Calculated properties

ScCuOS (P4/nmm) was studied in MACE-MPA-0+D3(BJ) (machine-learned potential), where its wavenumber of the lowest-lying optical phonon at the Brillouin zone centre (negative if imaginary) equals 57.86 cm-1.
Within PET-MAD-S 1.6+D3(BJ) (machine-learned potential), Sr2OPo (P4/nmm) is found to have a wavenumber of the lowest-lying optical phonon at the Brillouin zone centre (negative if imaginary) of 38.47 cm-1.
Within MACE-MPA-0 (machine-learned potential), Sc4PtIn3 (P4/mmm) is found to have a wavenumber of the lowest-lying optical phonon at the Brillouin zone centre (negative if imaginary) of 48.94 cm-1.
CdK₂SiTe₄ (I4̄2m, No. 121) was studied in DFT (PBEsol), where its wavenumber of the lowest-lying optical phonon at the Brillouin zone centre (negative if imaginary) equals 40.08 cm-1.
Within DFT (PBEsol), Ni₅PdCo₂ (R3m, No. 160) is found to have a wavenumber of the lowest-lying optical phonon at the Brillouin zone centre (negative if imaginary) of 56.54 cm-1.
Within SevenNet-0 (machine-learned potential), CuSbS (Pnma, No. 62) is found to have a wavenumber of the lowest-lying optical phonon at the Brillouin zone centre (negative if imaginary) of 22.81 cm-1.
Al₂Sr₃O₆ (I4/mmm, No. 139) was studied in DFT (PBEsol), where its wavenumber of the lowest-lying optical phonon at the Brillouin zone centre (negative if imaginary) equals 98.66 cm-1.
Within PET-OMat-S (machine-learned potential), Pd₃Ca₂ (Cmce, No. 64) is found to have a wavenumber of the lowest-lying optical phonon at the Brillouin zone centre (negative if imaginary) of 28.54 cm-1.
Sn₃Ge₂Si (I4̄m2, No. 119) was studied in DFT (PBEsol), where its wavenumber of the lowest-lying optical phonon at the Brillouin zone centre (negative if imaginary) equals 49.85 cm-1.
Within PET-MAD-S 1.6 (machine-learned potential), BaSbAs (P2₁/m, No. 11) is found to have a wavenumber of the lowest-lying optical phonon at the Brillouin zone centre (negative if imaginary) of 46.04 cm-1.
CaNiCN (P4/nmm) was studied in DFT (PBEsol), where its wavenumber of the lowest-lying optical phonon at the Brillouin zone centre (negative if imaginary) equals 148.9 cm-1.
Within MEAM (force field), Ni₂Ti (P6₃/mmc, No. 194) is found to have a wavenumber of the lowest-lying optical phonon at the Brillouin zone centre (negative if imaginary) of 98.55 cm-1.